Relaxed structures from a DFT study of the reaction O-Si(NCO)3* + H2O → O-Si(NCO)2(OH)* + HNCO (co-reactant's ligand exchange; following O-H* + Si(NCO)4 → O-Si(NCO)3* + HNCO; the grafted Si is bonded to one O of the surface) on amorphous SiO2 with 4.1 OH per nm²

They can include metastable forms, forms that only their symmetry keeps from distorting, and reference structures, such as a clean host or a free molecule. Many lattices were held, and may come from another functional. Learned potentials proposed many of the starting structures, and made any amorphous part.

A slab (3 C, 13 H, 3 N, 64 O and 30 Si atoms), relaxed in r2SCAN+rVV10 with the first 34 atoms held:
113
Lattice="12.0481 0 0 -0.1842 12.0409 0 0 0 27.5" pbc="T T F"
H 6.495 8.504 6
H 1.397 2.37 6.221
H 5.891 4.253 6.189
H 11.44 11.547 6.235
O 0.269 11.591 6.618
O 0.771 2.226 6.933
O 8.161 3.645 7.092
H 10.633 4.226 7.212
Si 6.606 3.958 7.436
Si 6.571 8.685 7.449
Si 0.771 0.764 7.654
O 7.192 10.182 7.743
H 2.94 4.14 7.884
Si 9.444 3.98 8.027
O 5.941 2.668 8.148
O 7.549 7.546 8.092
O 5.076 8.57 8.086
O 2.237 0.405 8.21
O 6.488 5.182 8.481
O 9.145 0.083 8.704
O 11.695 0.874 8.784
O 9.067 5.368 8.81
O 3.884 10.753 8.875
O 9.703 2.679 8.951
Si 7.654 6.183 8.968
Si 7.948 10.878 9
Si 3.326 0.06 9.347
Si 10.2 1.178 9.301
Si 4.285 9.267 9.312
O 8.806 9.659 9.647
O 2.968 8.441 9.835
O 6.863 11.426 10.101
O 5.329 9.28 10.562
O 2.308 11.819 10.685
Si 3.014 4.3 9.327
O 3.008 5.897 9.451
O 4.47 1.165 9.661
Si 5.362 2.518 9.669
O 4.382 3.752 9.988
O 1.803 3.601 10.151
O 7.346 6.42 10.544
Si 2.852 7.018 10.572
O 6.526 2.624 10.809
O 10.345 1.094 10.904
Si 9.201 9.483 11.216
O 1.411 6.782 11.284
O 11.731 3.276 11.546
O 10.681 10.031 11.499
O 4.141 7.02 11.57
Si 1.301 3.318 11.667
O 9.018 7.973 11.727
Si 7.104 11.491 11.703
O 9.037 3.186 11.761
Si 10.447 2.372 11.905
Si 4.967 8.392 11.906
Si 7.605 2.442 12.008
Si 7.675 7.085 11.979
Si 2.021 0.289 12.141
O 7.951 0.865 12.055
O 8.185 10.372 12.106
O 1.964 1.923 12.206
O 0.341 11.807 12.395
O 6.417 8 12.482
O 1.691 4.57 12.653
O 5.851 11.304 12.707
Si 1.174 6.12 12.754
O 3.964 9.242 12.842
Si 11.431 10.592 12.814
O 7.966 6.071 13.194
O 11.705 6.147 13.349
O 0.23 9.328 13.35
O 2.792 11.627 13.254
O 10.706 1.844 13.403
O 7.14 2.779 13.522
O 1.956 7.182 13.721
Si 3.379 10.271 13.943
O 10.381 11.243 13.901
Si 1.166 8.467 14.365
Si 5.953 11.27 14.358
Si 10.295 0.717 14.475
H 8.044 10.477 14.476
O 8.751 0.966 14.849
O 3.709 2.685 14.761
Si 8.213 6.465 14.773
O 7.167 10.298 14.839
O 6.217 0.726 14.911
Si 7.366 1.852 14.859
Si 11.275 6.548 14.886
O 9.745 7.012 14.895
O 2.278 9.518 14.872
O 4.583 10.662 14.931
C 2.73 2.151 15.094
H 7.146 8.481 15.079
O 7.169 7.543 15.328
N 1.702 1.589 15.372
O 0.142 7.801 15.431
O 8.065 5.127 15.661
O 11.179 0.943 15.808
O 11.572 5.243 15.814
H 7.292 3.714 15.998
O 7.28 2.746 16.184
H 8.743 4.892 16.343
Si 0.578 1.029 16.503
H 10.342 3.713 16.583
H 11.875 5.407 16.718
N 0.813 11.545 17.055
H 9.069 3.072 17.182
O 9.684 3.816 17.284
C 1.428 10.656 17.576
N 0.491 2.109 17.811
C 0.543 3.273 18.102
O 1.984 9.762 18.071
O 0.593 4.393 18.431

A slab (3 C, 13 H, 3 N, 64 O and 30 Si atoms), relaxed in r2SCAN+rVV10 with the first 34 atoms held:
113
Lattice="12.0481 0 0 -0.1842 12.0409 0 0 0 27.5" pbc="T T F"
H 6.495 8.504 6
H 1.397 2.37 6.221
H 5.891 4.253 6.189
H 11.44 11.547 6.236
O 0.269 11.59 6.618
O 0.771 2.226 6.933
O 8.161 3.645 7.092
H 10.634 4.226 7.212
Si 6.606 3.958 7.436
Si 6.571 8.685 7.449
Si 0.771 0.764 7.654
O 7.192 10.182 7.744
H 2.94 4.14 7.884
Si 9.444 3.98 8.027
O 5.941 2.668 8.148
O 7.549 7.546 8.092
O 5.076 8.57 8.086
O 2.237 0.405 8.21
O 6.488 5.182 8.481
O 9.145 0.083 8.704
O 11.695 0.874 8.784
O 9.067 5.368 8.81
O 3.884 10.753 8.875
O 9.703 2.679 8.951
Si 7.654 6.183 8.968
Si 7.948 10.878 9
Si 3.326 0.06 9.346
Si 10.2 1.178 9.301
Si 4.285 9.267 9.312
O 8.806 9.659 9.647
O 2.968 8.441 9.835
O 6.863 11.426 10.101
O 5.329 9.28 10.562
O 2.308 11.819 10.685
Si 3.012 4.297 9.332
O 3.002 5.893 9.47
O 4.47 1.165 9.662
Si 5.366 2.516 9.672
O 4.382 3.749 9.989
O 1.802 3.6 10.163
O 7.325 6.417 10.539
Si 2.852 7.024 10.582
O 6.526 2.626 10.816
O 10.355 1.093 10.902
Si 9.208 9.473 11.208
O 1.413 6.798 11.304
O 10.705 9.987 11.465
O 11.722 3.282 11.561
O 4.136 7.034 11.586
Si 1.29 3.32 11.676
O 9.02 7.956 11.703
Si 7.118 11.478 11.716
O 9.041 3.177 11.785
Si 10.449 2.357 11.919
Si 4.968 8.406 11.915
O 7.97 0.857 12.03
Si 7.607 2.425 12.015
Si 7.668 7.092 11.961
Si 2.014 0.294 12.131
O 8.2 10.359 12.095
O 1.944 1.925 12.225
O 0.343 11.788 12.356
O 6.416 7.999 12.491
O 1.677 4.575 12.664
Si 1.178 6.126 12.767
Si 11.449 10.564 12.773
O 5.892 11.308 12.762
O 3.98 9.26 12.863
O 7.966 6.073 13.178
O 2.782 11.639 13.241
O 0.254 9.301 13.321
O 10.729 1.804 13.404
O 11.708 6.169 13.369
O 7.136 2.742 13.531
O 1.969 7.167 13.75
Si 3.379 10.302 13.949
O 10.409 11.198 13.858
Si 1.19 8.475 14.359
Si 5.973 11.269 14.421
Si 10.3 0.652 14.452
Si 8.258 6.498 14.729
O 8.764 0.92 14.818
O 9.723 7.255 14.759
Si 7.41 1.847 14.887
O 3.595 2.403 14.937
Si 11.217 6.652 14.857
O 2.282 9.532 14.876
O 7.081 10.199 14.891
O 4.547 10.732 14.946
O 6.269 0.715 15.009
H 6.996 8.355 15.078
C 2.73 1.741 15.344
O 7.142 7.438 15.382
O 0.151 7.826 15.437
H 7.918 10.374 15.377
O 8.406 5.154 15.635
N 1.849 1.014 15.729
H 9.724 9.272 15.71
O 11.192 0.854 15.784
O 11.188 5.36 15.848
H 9.32 4.981 15.92
H 7.598 3.718 16.05
O 7.38 2.774 16.185
O 9.375 10 16.247
Si 0.47 0.778 16.668
H 11.659 5.357 16.693
H 9.166 9.59 17.094
N 0.418 11.328 17.44
N 0.388 1.999 17.859
C -0.102 10.35 17.901
C 0.298 3.179 18.036
O 0.214 4.326 18.27
O 11.503 9.38 18.374

A slab (3 C, 11 H, 3 N, 63 O and 30 Si atoms), relaxed in r2SCAN+rVV10 with the first 34 atoms held:
110
Lattice="12.0481 0 0 -0.1842 12.0409 0 0 0 27.5" pbc="T T F"
H 6.495 8.504 6
H 1.397 2.37 6.221
H 5.891 4.253 6.189
H 11.44 11.547 6.236
O 0.269 11.59 6.618
O 0.771 2.226 6.933
O 8.161 3.645 7.092
H 10.634 4.226 7.212
Si 6.606 3.958 7.436
Si 6.571 8.685 7.449
Si 0.771 0.764 7.654
O 7.192 10.182 7.744
H 2.94 4.14 7.884
Si 9.444 3.98 8.027
O 5.941 2.668 8.148
O 7.549 7.546 8.092
O 5.076 8.57 8.086
O 2.237 0.405 8.21
O 6.488 5.182 8.481
O 9.145 0.083 8.704
O 11.695 0.874 8.784
O 9.067 5.368 8.81
O 3.884 10.753 8.875
O 9.703 2.679 8.951
Si 7.654 6.183 8.968
Si 7.948 10.878 9
Si 3.326 0.06 9.346
Si 10.2 1.178 9.301
Si 4.285 9.267 9.312
O 8.806 9.659 9.647
O 2.968 8.441 9.835
O 6.863 11.426 10.101
O 5.329 9.28 10.562
O 2.308 11.819 10.685
Si 3.019 4.297 9.329
O 3.017 5.893 9.454
O 4.47 1.165 9.662
Si 5.366 2.516 9.671
O 4.387 3.75 9.991
O 1.811 3.596 10.158
O 7.334 6.409 10.544
Si 2.854 7.019 10.57
O 6.526 2.622 10.814
O 10.353 1.093 10.902
Si 9.196 9.47 11.214
O 1.408 6.782 11.268
O 11.727 3.28 11.545
O 10.688 9.99 11.482
O 4.134 7.027 11.579
Si 1.295 3.315 11.669
O 9.005 7.959 11.721
Si 7.11 11.492 11.704
O 9.042 3.188 11.758
Si 10.448 2.369 11.902
Si 4.962 8.4 11.911
O 7.973 0.863 12.034
Si 7.613 2.436 12.008
Si 7.66 7.078 11.976
Si 2.01 0.283 12.14
O 8.182 10.363 12.104
O 1.941 1.918 12.227
O 0.329 11.791 12.367
O 6.409 7.998 12.483
O 1.678 4.572 12.655
Si 1.168 6.128 12.738
O 5.862 11.336 12.722
O 3.968 9.261 12.845
Si 11.44 10.561 12.79
O 7.942 6.067 13.203
O 11.7 6.165 13.326
O 0.257 9.313 13.332
O 2.757 11.627 13.275
O 10.711 1.828 13.396
O 7.162 2.764 13.527
O 1.968 7.165 13.714
O 10.372 11.2 13.86
Si 3.371 10.276 13.956
Si 10.302 0.669 14.438
Si 1.175 8.45 14.363
Si 5.948 11.3 14.375
H 8.037 10.509 14.544
O 8.758 0.901 14.813
Si 8.211 6.528 14.756
Si 11.213 6.576 14.849
O 9.716 7.153 14.824
O 6.228 0.751 14.946
Si 7.411 1.848 14.873
O 2.285 9.497 14.882
O 7.147 10.306 14.857
O 4.574 10.688 14.935
O 3.229 3.004 14.971
H 7.119 8.513 15.106
O 7.136 7.565 15.325
C 2.141 2.908 15.358
O 0.144 7.771 15.41
O 11.249 0.817 15.739
N 0.986 2.873 15.738
H 11.961 4.622 15.699
O 8.167 5.191 15.682
O 11.257 5.277 15.813
H 7.514 3.714 16.013
O 7.412 2.753 16.183
H 8.678 5.235 16.505
Si 0.046 1.794 16.687
N 1.067 0.862 17.637
N 11.066 2.719 17.65
C 10.244 3.564 17.862
O 9.451 4.376 18.135
C 1.535 0.459 18.668
O 2.019 0.038 19.637

A slab (3 C, 11 H, 3 N, 63 O and 30 Si atoms), relaxed in r2SCAN+rVV10 with the first 34 atoms held:
110
Lattice="12.0481 0 0 -0.1842 12.0409 0 0 0 27.5" pbc="T T F"
H 6.495 8.504 6
H 1.397 2.37 6.221
H 5.891 4.253 6.189
H 11.44 11.547 6.236
O 0.269 11.59 6.618
O 0.771 2.226 6.933
O 8.161 3.645 7.092
H 10.634 4.226 7.212
Si 6.606 3.958 7.436
Si 6.571 8.685 7.449
Si 0.771 0.764 7.654
O 7.192 10.182 7.744
H 2.94 4.14 7.884
Si 9.444 3.98 8.027
O 5.941 2.668 8.148
O 7.549 7.546 8.092
O 5.076 8.57 8.086
O 2.237 0.405 8.21
O 6.488 5.182 8.481
O 9.145 0.083 8.704
O 11.695 0.874 8.784
O 9.067 5.368 8.81
O 3.884 10.753 8.875
O 9.703 2.679 8.951
Si 7.654 6.183 8.968
Si 7.948 10.878 9
Si 3.326 0.06 9.346
Si 10.2 1.178 9.301
Si 4.285 9.267 9.312
O 8.806 9.659 9.647
O 2.968 8.441 9.835
O 6.863 11.426 10.101
O 5.329 9.28 10.562
O 2.308 11.819 10.685
Si 3.017 4.3 9.329
O 3.011 5.896 9.462
O 4.471 1.165 9.662
Si 5.367 2.516 9.673
O 4.384 3.749 9.989
O 1.803 3.607 10.154
O 7.316 6.422 10.533
Si 2.852 7.022 10.579
O 6.526 2.621 10.82
O 10.353 1.094 10.902
Si 9.198 9.472 11.213
O 1.413 6.788 11.296
O 11.726 3.285 11.546
O 10.686 9.997 11.49
O 4.136 7.032 11.584
Si 1.294 3.321 11.667
O 9.005 7.958 11.71
Si 7.111 11.491 11.706
O 9.042 3.181 11.776
Si 10.452 2.366 11.91
Si 4.965 8.403 11.913
O 7.974 0.86 12.038
Si 7.61 2.432 12.019
Si 7.656 7.083 11.962
Si 2.012 0.29 12.135
O 8.183 10.361 12.106
O 1.952 1.923 12.202
O 0.335 11.795 12.371
O 6.412 8.002 12.492
O 1.685 4.571 12.659
O 5.87 11.328 12.732
Si 1.177 6.122 12.763
Si 11.438 10.572 12.796
O 3.972 9.264 12.851
O 7.94 6.041 13.157
O 0.26 9.319 13.331
O 2.771 11.638 13.265
O 10.736 1.822 13.399
O 11.709 6.156 13.36
O 7.149 2.751 13.536
O 1.968 7.171 13.738
O 10.385 11.212 13.878
Si 3.38 10.291 13.952
Si 1.185 8.468 14.364
Si 5.967 11.275 14.385
Si 10.317 0.687 14.462
H 8.012 10.365 14.485
O 3.783 2.624 14.683
Si 8.252 6.451 14.713
O 9.701 7.213 14.714
O 8.781 0.947 14.837
Si 11.2 6.648 14.843
Si 7.407 1.854 14.894
O 2.287 9.521 14.882
O 7.129 10.233 14.855
O 4.573 10.698 14.941
O 6.268 0.715 14.976
C 2.765 2.195 15.047
H 7.016 8.299 15.15
N 1.685 1.762 15.358
O 7.112 7.36 15.373
O 0.139 7.815 15.423
O 8.418 5.091 15.594
O 11.236 0.851 15.78
O 11.199 5.36 15.845
H 9.333 4.945 15.894
H 7.581 3.703 16.076
O 7.337 2.764 16.2
Si 0.604 1.117 16.48
H 11.604 5.439 16.721
N 1.045 11.745 17.126
C 1.136 10.622 17.537
N 0.383 2.224 17.753
O 1.264 9.538 17.943
C 0.257 3.381 18.031
O 0.131 4.5 18.357

A slab (2 C, 12 H, 2 N, 63 O and 30 Si atoms), relaxed in r2SCAN+rVV10 with the first 34 atoms held:
109
Lattice="12.0481 0 0 -0.1842 12.0409 0 0 0 27.5" pbc="T T F"
H 6.495 8.504 6
H 1.397 2.37 6.221
H 5.891 4.253 6.189
H 11.44 11.547 6.235
O 0.269 11.591 6.618
O 0.771 2.226 6.933
O 8.161 3.645 7.092
H 10.633 4.226 7.212
Si 6.606 3.958 7.436
Si 6.571 8.685 7.449
Si 0.771 0.764 7.654
O 7.192 10.182 7.743
H 2.94 4.14 7.884
Si 9.444 3.98 8.027
O 5.941 2.668 8.148
O 7.549 7.546 8.092
O 5.076 8.57 8.086
O 2.237 0.405 8.21
O 6.488 5.182 8.481
O 9.145 0.083 8.704
O 11.695 0.874 8.784
O 9.067 5.368 8.81
O 3.884 10.753 8.875
O 9.703 2.679 8.951
Si 7.654 6.183 8.968
Si 7.948 10.878 9
Si 3.326 0.06 9.347
Si 10.2 1.178 9.301
Si 4.285 9.267 9.312
O 8.806 9.659 9.647
O 2.968 8.441 9.835
O 6.863 11.426 10.101
O 5.329 9.28 10.562
O 2.308 11.819 10.685
Si 3.012 4.298 9.332
O 3.005 5.894 9.466
O 4.472 1.165 9.663
Si 5.365 2.519 9.671
O 4.383 3.751 9.989
O 1.806 3.597 10.164
O 7.319 6.418 10.536
Si 2.852 7.023 10.582
O 6.528 2.636 10.814
O 10.357 1.092 10.901
Si 9.203 9.467 11.211
O 1.417 6.789 11.303
O 10.702 9.973 11.461
O 11.732 3.276 11.57
O 4.138 7.033 11.584
Si 1.302 3.315 11.68
O 9.004 7.956 11.711
Si 7.119 11.492 11.705
O 9.054 3.183 11.781
Si 10.458 2.355 11.917
Si 4.966 8.406 11.915
O 7.979 0.867 12.011
Si 7.618 2.437 12.002
Si 7.657 7.081 11.966
Si 2.017 0.287 12.14
O 8.198 10.368 12.104
O 1.952 1.919 12.227
O 0.337 11.788 12.353
O 6.415 8.006 12.489
O 1.69 4.569 12.666
O 5.885 11.345 12.743
Si 1.185 6.122 12.77
Si 11.471 10.536 12.762
O 3.979 9.27 12.853
O 7.934 6.044 13.168
O 0.314 9.292 13.272
O 2.767 11.634 13.27
O 10.725 1.788 13.402
O 11.719 6.153 13.367
O 7.158 2.741 13.529
O 1.987 7.153 13.751
O 10.412 11.147 13.852
Si 3.377 10.29 13.96
Si 10.318 0.608 14.426
Si 1.197 8.459 14.357
Si 5.959 11.289 14.398
H 8.012 10.399 14.537
Si 8.239 6.473 14.725
O 9.686 7.236 14.719
O 8.756 0.826 14.753
Si 7.446 1.809 14.85
Si 11.181 6.656 14.843
O 2.292 9.511 14.886
O 7.12 10.252 14.877
O 4.571 10.703 14.945
O 6.248 0.74 14.989
H 7.014 8.335 15.15
O 2.827 2.923 15.345
O 7.092 7.391 15.361
O 0.128 7.83 15.399
O 8.383 5.123 15.626
O 11.199 0.762 15.771
C 1.742 2.937 15.76
O 11.078 5.426 15.886
H 7.677 3.697 15.996
H 11.729 4.709 15.968
H 9.296 4.992 15.957
O 7.585 2.724 16.164
N 0.605 3.026 16.174
Si 11.471 1.952 16.834
H 9.263 2.607 16.932
O 10.187 2.872 17.106
N 0.065 1.239 18.215
C 0.273 1.183 19.397
O 0.502 1.076 20.533

A slab (2 C, 12 H, 2 N, 63 O and 30 Si atoms), relaxed in r2SCAN+rVV10 with the first 34 atoms held:
109
Lattice="12.0481 0 0 -0.1842 12.0409 0 0 0 27.5" pbc="T T F"
H 6.495 8.504 6
H 1.397 2.37 6.221
H 5.891 4.253 6.189
H 11.44 11.547 6.235
O 0.269 11.591 6.618
O 0.771 2.226 6.933
O 8.161 3.645 7.092
H 10.633 4.226 7.212
Si 6.606 3.958 7.436
Si 6.571 8.685 7.449
Si 0.771 0.764 7.654
O 7.192 10.182 7.743
H 2.94 4.14 7.884
Si 9.444 3.98 8.027
O 5.941 2.668 8.148
O 7.549 7.546 8.092
O 5.076 8.57 8.086
O 2.237 0.405 8.21
O 6.488 5.182 8.481
O 9.145 0.083 8.704
O 11.695 0.874 8.784
O 9.067 5.368 8.81
O 3.884 10.753 8.875
O 9.703 2.679 8.951
Si 7.654 6.183 8.968
Si 7.948 10.878 9
Si 3.326 0.06 9.347
Si 10.2 1.178 9.301
Si 4.285 9.267 9.312
O 8.806 9.659 9.647
O 2.968 8.441 9.835
O 6.863 11.426 10.101
O 5.329 9.28 10.562
O 2.308 11.819 10.685
Si 3.029 4.3 9.328
O 3.03 5.897 9.447
O 4.469 1.166 9.661
Si 5.371 2.513 9.672
O 4.394 3.75 9.991
O 1.823 3.603 10.164
O 7.323 6.418 10.536
Si 2.863 7.016 10.57
O 6.528 2.613 10.816
O 10.354 1.094 10.9
Si 9.199 9.472 11.215
O 1.424 6.752 11.276
O 11.729 3.285 11.531
O 10.685 10.001 11.498
O 4.144 7.026 11.576
Si 1.296 3.313 11.666
O 9.01 7.957 11.708
Si 7.111 11.49 11.706
O 9.04 3.187 11.756
Si 10.448 2.373 11.896
Si 4.969 8.4 11.913
O 7.977 0.859 12.042
Si 7.614 2.432 12.014
Si 7.664 7.08 11.967
Si 2.012 0.277 12.144
O 8.181 10.358 12.104
O 1.939 1.918 12.241
O 0.335 11.787 12.384
O 6.417 8 12.488
O 1.683 4.552 12.682
O 5.867 11.327 12.725
Si 1.181 6.119 12.755
O 3.971 9.254 12.849
Si 11.427 10.572 12.815
O 7.951 6.046 13.167
O 11.716 6.143 13.344
O 2.775 11.625 13.264
O 10.724 1.838 13.385
O 0.231 9.315 13.363
O 7.153 2.762 13.528
O 1.971 7.177 13.714
O 10.364 11.228 13.878
Si 3.378 10.276 13.956
Si 1.173 8.454 14.375
Si 5.965 11.28 14.38
Si 10.316 0.705 14.458
H 8.03 10.41 14.511
Si 8.251 6.456 14.73
O 9.709 7.199 14.749
H 1.336 3.092 14.784
Si 11.196 6.595 14.846
O 6.254 0.731 14.949
O 8.782 0.97 14.851
Si 7.401 1.866 14.892
O 2.284 9.506 14.882
O 7.14 10.257 14.854
O 4.578 10.688 14.934
H 7.038 8.327 15.154
O 7.109 7.382 15.362
O 0.152 7.755 15.424
O 0.71 3.122 15.517
O 8.385 5.1 15.619
O 11.286 0.884 15.735
H 11.773 4.576 15.736
O 11.122 5.303 15.821
H 9.304 4.947 15.913
H 7.559 3.714 16.085
O 7.297 2.776 16.193
N 1.831 0.822 16.401
Si 0.427 1.759 16.381
C 2.648 0.242 17.073
O 3.278 11.705 17.667
N -0.035 2.307 17.898
C 11.507 2.222 18.985
O 11.034 2.196 20.047

A slab (2 C, 12 H, 2 N, 63 O and 30 Si atoms), relaxed in r2SCAN+rVV10 with the first 34 atoms held:
109
Lattice="12.0481 0 0 -0.1842 12.0409 0 0 0 27.5" pbc="T T F"
H 6.495 8.504 6
H 1.397 2.37 6.221
H 5.891 4.253 6.189
H 11.44 11.547 6.235
O 0.269 11.591 6.618
O 0.771 2.226 6.933
O 8.161 3.645 7.092
H 10.633 4.226 7.212
Si 6.606 3.958 7.436
Si 6.571 8.685 7.449
Si 0.771 0.764 7.654
O 7.192 10.182 7.743
H 2.94 4.14 7.884
Si 9.444 3.98 8.027
O 5.941 2.668 8.148
O 7.549 7.546 8.092
O 5.076 8.57 8.086
O 2.237 0.405 8.21
O 6.488 5.182 8.481
O 9.145 0.083 8.704
O 11.695 0.874 8.784
O 9.067 5.368 8.81
O 3.884 10.753 8.875
O 9.703 2.679 8.951
Si 7.654 6.183 8.968
Si 7.948 10.878 9
Si 3.326 0.06 9.347
Si 10.2 1.178 9.301
Si 4.285 9.267 9.312
O 8.806 9.659 9.647
O 2.968 8.441 9.835
O 6.863 11.426 10.101
O 5.329 9.28 10.562
O 2.308 11.819 10.685
Si 3.029 4.3 9.328
O 3.03 5.897 9.447
O 4.469 1.166 9.661
Si 5.371 2.513 9.672
O 4.394 3.75 9.991
O 1.822 3.602 10.164
O 7.322 6.418 10.536
Si 2.863 7.016 10.57
O 6.527 2.613 10.818
O 10.354 1.093 10.9
Si 9.199 9.471 11.214
O 1.424 6.753 11.275
O 11.729 3.284 11.532
O 10.686 9.998 11.495
O 4.144 7.027 11.577
Si 1.295 3.312 11.666
O 9.01 7.956 11.707
Si 7.112 11.49 11.707
O 9.04 3.187 11.756
Si 10.447 2.372 11.896
Si 4.969 8.401 11.913
O 7.979 0.859 12.039
Si 7.614 2.431 12.016
Si 7.663 7.08 11.966
Si 2.011 0.277 12.143
O 8.182 10.358 12.104
O 1.939 1.918 12.241
O 0.334 11.786 12.379
O 6.416 8 12.488
O 1.684 4.552 12.681
O 5.868 11.329 12.728
Si 1.181 6.118 12.753
O 3.972 9.255 12.85
Si 11.43 10.567 12.81
O 7.949 6.047 13.167
O 11.714 6.144 13.339
O 2.77 11.625 13.266
O 10.722 1.835 13.384
O 0.239 9.311 13.355
O 7.158 2.759 13.532
O 1.972 7.172 13.715
O 10.37 11.221 13.877
Si 3.377 10.276 13.957
Si 1.174 8.451 14.372
Si 5.963 11.283 14.384
Si 10.319 0.698 14.455
H 8.03 10.421 14.538
Si 8.248 6.459 14.73
O 9.708 7.198 14.749
O 8.783 0.953 14.844
H 1.365 3.089 14.793
Si 11.194 6.596 14.84
Si 7.41 1.86 14.894
O 2.283 9.504 14.883
O 7.135 10.258 14.861
O 4.575 10.691 14.936
O 6.255 0.733 14.955
H 7.037 8.332 15.154
O 7.107 7.386 15.361
O 0.15 7.755 15.419
O 0.709 3.126 15.498
O 8.38 5.103 15.62
O 11.294 0.88 15.727
H 11.772 4.567 15.687
O 11.13 5.297 15.811
H 9.299 4.947 15.91
H 7.573 3.712 16.083
O 7.329 2.769 16.197
Si 0.407 1.779 16.386
N 1.822 0.866 16.467
C 2.557 0.176 17.131
O 3.117 11.549 17.721
N 11.918 2.299 17.887
C 11.757 3.084 18.783
O 11.57 3.803 19.678

A slab (2 C, 12 H, 2 N, 63 O and 30 Si atoms), relaxed in r2SCAN+rVV10 with the first 34 atoms held:
109
Lattice="12.0481 0 0 -0.1842 12.0409 0 0 0 27.5" pbc="T T F"
H 6.495 8.504 6
H 1.397 2.37 6.221
H 5.891 4.253 6.189
H 11.44 11.547 6.236
O 0.269 11.59 6.618
O 0.771 2.226 6.933
O 8.161 3.645 7.092
H 10.634 4.226 7.212
Si 6.606 3.958 7.436
Si 6.571 8.685 7.449
Si 0.771 0.764 7.654
O 7.192 10.182 7.744
H 2.94 4.14 7.884
Si 9.444 3.98 8.027
O 5.941 2.668 8.148
O 7.549 7.546 8.092
O 5.076 8.57 8.086
O 2.237 0.405 8.21
O 6.488 5.182 8.481
O 9.145 0.083 8.704
O 11.695 0.874 8.784
O 9.067 5.368 8.81
O 3.884 10.753 8.875
O 9.703 2.679 8.951
Si 7.654 6.183 8.968
Si 7.948 10.878 9
Si 3.326 0.06 9.346
Si 10.2 1.178 9.301
Si 4.285 9.267 9.312
O 8.806 9.659 9.647
O 2.968 8.441 9.835
O 6.863 11.426 10.101
O 5.329 9.28 10.562
O 2.308 11.819 10.685
Si 3.012 4.299 9.332
O 3.007 5.895 9.465
O 4.473 1.165 9.663
Si 5.365 2.519 9.671
O 4.382 3.75 9.99
O 1.805 3.599 10.165
O 7.319 6.419 10.535
Si 2.853 7.022 10.581
O 6.529 2.635 10.813
O 10.357 1.092 10.901
Si 9.202 9.467 11.211
O 1.417 6.788 11.301
O 10.7 9.976 11.464
O 11.733 3.276 11.571
O 4.139 7.032 11.584
Si 1.302 3.316 11.681
O 9.003 7.956 11.712
Si 7.117 11.491 11.705
O 9.053 3.182 11.783
Si 10.458 2.355 11.919
Si 4.965 8.405 11.915
O 7.977 0.866 12.015
Si 7.617 2.437 12.003
Si 7.656 7.081 11.966
Si 2.016 0.288 12.14
O 8.196 10.368 12.105
O 1.954 1.92 12.228
O 0.335 11.791 12.352
O 6.414 8.006 12.49
O 1.69 4.569 12.668
O 5.882 11.341 12.74
Si 1.185 6.122 12.77
Si 11.468 10.541 12.764
O 3.976 9.269 12.852
O 7.934 6.042 13.165
O 0.31 9.297 13.275
O 2.764 11.633 13.271
O 10.727 1.789 13.405
O 11.719 6.155 13.366
O 7.152 2.743 13.528
O 1.985 7.156 13.75
O 10.409 11.152 13.855
Si 3.375 10.288 13.959
Si 10.315 0.613 14.431
Si 1.194 8.461 14.357
Si 5.958 11.284 14.394
H 8.009 10.386 14.52
Si 8.239 6.465 14.723
O 9.685 7.231 14.719
O 8.754 0.838 14.759
Si 11.181 6.655 14.844
Si 7.436 1.811 14.85
O 2.29 9.512 14.887
O 7.121 10.249 14.873
O 4.57 10.699 14.944
O 6.245 0.736 14.984
H 7.01 8.323 15.15
O 2.833 2.901 15.426
O 7.092 7.38 15.364
O 0.126 7.831 15.399
O 8.384 5.112 15.618
O 11.195 0.764 15.778
C 1.745 2.92 15.832
O 11.081 5.425 15.886
H 7.66 3.697 15.995
H 11.738 4.717 15.987
H 9.295 4.975 15.953
O 7.552 2.727 16.166
N 0.606 3.016 16.236
Si 11.442 1.955 16.852
H 9.235 2.612 16.925
O 10.159 2.891 17.067
N 12.017 1.281 18.275
C 0.243 0.567 19.197
O 0.344 11.943 20.109
